Calculated properties

| Crystal | Symmetry | System | Method | Remark | Formation enthalpy [eV atom⁻¹] | experiment |
|---|---|---|---|---|---|---|
| Hf3S9TeZr2 | Cm | - | rev-vdW-DF2 | doubtful: it includes the strain energy of another functional's geometry | -1.7 | - |
| TiHf2TaSe8 | P2/m | - | vdW-DF2 | - | -1.1 | - |
| Ba4F4Ir3RhSb4 | I-42m | - | r2SCAN | - | -2.0 | - |
| orthorhombic lanthanum lutetium oxide | - | - | MACE-MPA-0 (machine-learned potential) | - | -3.7 | - |
| AgIn2SnSr | I4mm | - | HSE06 | doubtful: it includes the strain energy of another functional's geometry | -0.4 | - |
| CaPPt | P-6m2 | - | vdW-DF | doubtful: it includes the strain energy of another functional's geometry | -1.2 | - |
| AlInO8Os2 | P-1 | - | PBEsol | doubtful | -1.5 | - |
| CdS3TeZn3 | Imm2 | - | PET-OMat-S (machine-learned potential) | - | -0.6 | - |
| Co3Ni2Ru2 | Cm | - | PBEsol | - | 0.1 | - |
| FeMnNi3Pd2Pt | Pm | - | optB86b-vdW | doubtful: it includes the strain energy of another functional's geometry | 0.0 | - |
| N2V3 | R-3c | - | PET-OMAD-S (machine-learned potential) | - | -1.2 | - |
| CCoCr2Ir | C2/m | - | PBEsol | - | -0.1 | - |
| ordered MoTe1.5S0.5 | Cm | - | r2SCAN+rVV10 | - | -0.5 | - |
| NiTi2 | Cmcm | - | HSE06 | doubtful: it includes the strain energy of another functional's geometry | -0.3 | NiTi2 (Fd-3m): formation enthalpy -20 kcal/mol (298 K) |
| RhSi2Ti2 | P4/mbm | - | HSE06 | doubtful: it includes the strain energy of another functional's geometry | -1.0 | - |
| NbV2C | Cmcm | - | PBEsol | - | -0.4 | - |
| Li3Ru2ZnZr6 | I4mm | - | r2SCAN | - | -0.1 | - |
| HfS3SeTa | Pm | - | HSE06+D3(BJ) | doubtful: it includes the strain energy of another functional's geometry | -1.4 | - |
| Ta6NbCo6 | R-3m | - | MACE-MPA-0 (machine-learned potential) | - | -0.2 | - |
| Al2La4O | I4/mmm | - | PBEsol | - | -0.9 | - |
| ordered LaAl0.5Ga0.5 | Cmcm | - | vdW-DF3-opt1 | doubtful: it includes the strain energy of another functional's geometry | -0.5 | - |
| Ba8AgAs5 | I-4 | - | r2SCAN+D3(BJ) | doubtful: it includes the strain energy of another functional's geometry | -1.2 | - |
| Au2Cu5Pd4 | C2/m | - | PET-OMat-S (machine-learned potential) | - | -0.1 | - |
| CsCl-type LaTl | Pm-3m | - | HSE06 | doubtful: it includes the strain energy of another functional's geometry | -0.5 | - |
| silicon disulfide (SiS2) | Pna2_1 | - | HSE06 | - | -0.7 | SiS2 (Ibam): formation enthalpy -250.6 kJ/mol (298 K) |
| MgO4Ru | I4_1/a | - | r2SCAN | - | -1.5 | - |
| NbNi2TiZn2 | P-3m1 | - | N12 | doubtful: it includes the strain energy of another functional's geometry | -0.3 | - |
| PdPt4Ru | P4/mmm | - | MS-B86bl | doubtful: it includes the strain energy of another functional's geometry | 0.0 | - |
| Mn2O6Ti | P-31m | - | r2SCAN | not the ground state | -2.4 | - |
| NbS3Te3W2 | Cm | nanosheet, layer number N = 1 | r2SCAN+rVV10 | - | -0.6 | - |
| ordered Zn0.5Cd0.5Se | Pmn2_1 | - | AM05 | doubtful: it includes the strain energy of another functional's geometry | -0.6 | - |
| Cd2PbS5Sn2 | C2/m | - | r2SCAN | - | -0.6 | - |